Computed values

Crystal	Symmetry	System	Theory	Remark	Substitution energy [eV]
Cu₃MoSe₄	#215	phosphorus at the selenium position, 1 of 16 replaced	DFT (LDA)	doubtful: it includes the strain energy of another functional's geometry	-0.2
Cu₂OTi₃	#213	nickel at the copper position, 1 of 8 replaced	DFT (r2SCAN)	-	-0.4
Al₃La₂Pt	#166	tin at the aluminum position, 1 of 12 replaced	TM	doubtful: it includes the strain energy of another functional's geometry	-0.3
rhombohedral BaBiO₃	-	tin at the bismuth position (site 1 of 2), 1 of 6 replaced	r²SCAN+rVV10	-	-2.1
SiSn	F-43m	Ga substituting for Sn, 1 in 16	SevenNet-0+D3(BJ) (machine-learned potential)	-	-0.2
CGaHf₂	#160	silicon at the gallium position, 1 of 7 replaced	DFT (r2SCAN)	doubtful	0.0
rhombohedral β-CCuNS	-	molybdenum at the copper position, 1 of 8 replaced	PET-OMat-S (machine-learned potential)	-	2.8
awaruite (FeNi₃)	-	aluminum at the nickel position, 1 of 24 replaced	r²SCAN+rVV10	-	-0.5
GeMo₄Si₂V	#15	aluminum at the germanium position, 1 of 4 replaced	hybrid DFT (HSE06)	-	-0.4
inverse perovskite Ca₃OSn	-	selenium at the oxygen position, 1 of 7 replaced	DFT (LDA)	doubtful: it includes the strain energy of another functional's geometry	4.6
NiPt₂Ta	#59	niobium at the tantalum position, 1 of 8 replaced	DFT-PBEsol	-	0.2
LaPd₆Sc	#123	indium at the palladium position (next to 8 Pd and 4 Sc), 1 of 24 replaced	DFT-PBEsol	doubtful	-1.0
AlNb₂Ru₄Ti	#166	mercury at the aluminum position, 1 of 4 replaced	N12	-	2.4
Ba₂Cu₂SSe₂	#12	magnesium at the copper position, 1 of 8 replaced	DFT (LDA)	doubtful: it includes the strain energy of another functional's geometry	-0.8
BiO₃Y	#161	silicon at the bismuth position, 1 of 6 replaced	DFT-PBEsol	-	-0.1
Al₃CuRh₄	#47	lithium at the copper position, 1 of 4 replaced	r²SCAN+rVV10	-	-0.5
C₈MoSi₇	#119	gallium at the silicon position (site 2 of 2), 1 of 14 replaced	rev-vdW-DF2	doubtful: it includes the strain energy of another functional's geometry	0.7
In₃Sr₂	#12	lead at the indium position (site 1 of 3), 1 of 18 replaced	hybrid DFT (HSE06)	doubtful: it includes the strain energy of another functional's geometry	-0.2
Mg3Nb6O11	P-3m1	Ti substituting for Nb, 1 in 12	SevenNet-l3i5+D3(BJ) (machine-learned potential)	-	-1.2
post-perovskite GeMgO₃	-	lead at the germanium position, 1 of 6 replaced	DFT (r2SCAN)	-	3.6
Hf₂Se₈TiZr	#12	bismuth at the hafnium position, 1 of 8 replaced	MACE-MPA-0+D3(BJ) (machine-learned potential)	-	3.9
Mn₂Pd₆Sn	#2	molybdenum at the manganese position, 1 of 8 replaced	DFT-PBEsol	-	0.5
Mo₇Pt₃W₂	#6	hafnium at the tungsten position (site 2 of 2), 1 of 4 replaced	DFT (r2SCAN)	-	-0.7
PdPt₃S₄	#84	bismuth at the sulfur position, 1 of 16 replaced	DFT (LDA)	doubtful: it includes the strain energy of another functional's geometry	2.8
BiCu₄Sn₃	#25	cadmium at the bismuth position, 1 of 4 replaced	r²SCAN+SOC	doubtful: it includes the strain energy of another functional's geometry	-0.3
TiVWMn	F-43m	Cr substituting for Mn, 1 in 8	DFT (r2SCAN)	-	0.3
Au₃Bi₂KRb₂	#166	selenium at the bismuth position, 1 of 8 replaced	DFT-PBEsol	doubtful	-0.6
ilmenite-type GeO₃Zn	-	copper at the germanium position, 1 of 8 replaced	DFT-PBEsol	-	5.0
Al₂Cu₂Ni	#160	indium at the aluminum position (next to 6 Al and 6 Cu), 1 of 14 replaced	PET-MAD-S 1.6 (machine-learned potential)	-	1.0
Ca₂Cu₄PSi₃	#99	carbon at the phosphorus position, 1 of 4 replaced	AM05	doubtful: it includes the strain energy of another functional's geometry	3.1
NbReS4	P-1	V substituting for Nb, 1 in 6	HSE06+D3(BJ)	doubtful: the cells may differ in a second way, such as a distortion that only some of them made, so their differences needn't come from the stated change	0.4
AuCu₄La₂Si₃	#21	aluminum at the silicon position (5-fold site), 1 of 9 replaced	PET-OMAD-S (machine-learned potential)	-	0.7